First-principles data

## ordered Cs0.5Na0.5F [P4/mmm]
PBE results
conduction-band effective mass: 0.54 m_0